At the DFT (r2SCAN) level, monoclinic Cu1 K1 Mg1 S2 [No. 13] (+1.5% shear deformation between [001] and [010]) shows an energy relative to the unstrained cell of 0.275 meV/atom and a shear stress of 0.249 GPa.